Compound & Case & Functional & Average electron effective mass [m_e] \\
\hline
ordered In0.75Ga0.25Se & isolated sheet & GGA-PBE & 0.17 \\